Calculated properties

At the r2SCAN meta-GGA level, 4H-SiC (P63mc) with Bi on 2.78% of the Si sites (1.3×10²¹ cm⁻³) (periodic array of neutral dopants, site beside 4 C (quasi-cubic), at the undoped r2SCAN lattice, site symmetry 3m) (remark: not checked against measurements; another form is close in energy, and other methods may prefer it) shows an average Bi nearest-neighbor distance of 2.171 Å, a shortest bond length around Bi of 2.164 Å, a d_max(Bi–NN) of 2.191 Å, a Bi displacement from the substitutional site of 0.03 Å, an average bond length of the replaced host atom before doping of 1.885 Å and an average relative change in lattice parameter for an unconstrained cell of 0.658 %. At the r2SCAN meta-GGA level, Bi-substituted SiGe (F-43m, Si-site dopant fraction 6.25%, dopant concentration 1.5×10²¹ cm⁻³) (ordered alloy, periodic neutral dopants on -43m-symmetry sites, pristine r2SCAN cell) (remark: not checked against measurements) shows an average Bi nearest-neighbor distance of 2.681 Å, a Bi displacement from the substitutional site of 0.00 Å and an average bond length of the replaced host atom before doping of 2.402 Å.